Computed values

compound	symmetry	functional	remark	result
antifluorite Mg2Sn	Fm-3m	PBE	doubtful	density of states within about 0.2 eV of the Fermi level 0.090 states/eV per atom
fluorite-type AuGa2	-	PBEsol	-	density of states within about 0.2 eV of the Fermi level 0.307 states/eV per atom; mean Fermi velocity 11.19 10⁵ m/s; shear modulus (Hill average) 19.03 GPa; Young's modulus (Hill average) 53.21 GPa; elastic constant C11 102.7 GPa; elastic constant C12 79.48 GPa